Simulation summary

ordered Ga0.5Al0.5P (space group P3m1) by PBE+D3(BJ) (remark: without LO-TO splitting) -> highest zone-center phonon 446 cm-1
HYO2 (space group Pmn21) by MACE-MPA-0 (machine-learned potential) (remark: without LO-TO splitting) -> highest zone-center phonon 2959 cm-1
rock-salt HfN (space group Fm-3m), -3% uniaxial strain along [001], other dimensions held by GGA-PBE (remark: without LO-TO splitting) -> highest zone-center phonon 576 cm-1
YScInN3 (space group P3m1) by PET-OMat-S (machine-learned potential) (remark: without LO-TO splitting) -> highest zone-center phonon 574 cm-1
ordered Sn0.25Si0.75O2 (space group R3m) by GGA-PBEsol (remark: without LO-TO splitting) -> highest zone-center phonon 1210 cm-1
CaPbCrNbO6 (space group F-43m) by PET-OMat-S (machine-learned potential) (remark: without LO-TO splitting) -> highest zone-center phonon 827 cm-1
Zr3Ta2 (space group P3m1) by PET-OMAD-S (machine-learned potential) (remark: without LO-TO splitting) -> highest zone-center phonon 185 cm-1
Al3Au (space group Pm-3m) by GGA-PBEsol (remark: without LO-TO splitting) -> highest zone-center phonon 298 cm-1
CdI2-type HfSe2, under biaxial strain of +1% in the (0001) plane, other dimensions fixed by PET-OMat-S+D3(BJ) (machine-learned potential) (remark: without LO-TO splitting) -> highest zone-center phonon 216 cm-1
AlP (space group F-43m), on the lattice of AlAs by GGA-PBEsol (remark: without LO-TO splitting) -> highest zone-center phonon 377 cm-1 [experimental value: unstrained AlP (F-43m): zone-centre TO phonon = 13.2 THz]
BiI3, 2D sheet by GGA-PBE (remark: without LO-TO splitting) -> highest zone-center phonon 142 cm-1
ordered Cd0.5Hg0.5S0.5Te0.5 (space group P3m1), +0.5% [0001] uniaxial strain by PBEsol+D3 (remark: without LO-TO splitting) -> highest zone-center phonon 277 cm-1